{"formula": "diamond cubic Si", "sg": "Fd-3m", "case": "aluminum–cobalt complex (Al_Si–Co_i), charge 0, spin 1, about C3v symmetry, nucleus: Si with 3 Si at 2.35 Å, 1 Al at 2.47 Å and 1 Co at 2.70 Å, 2.7 Å from the atom with the most spin, mean of 3 alike", "xc": "DD-PBE0 on HSE06 geometries", "∫(ρ↑ − ρ↓) dV over the atom's Voronoi cell [electrons]": 0.020}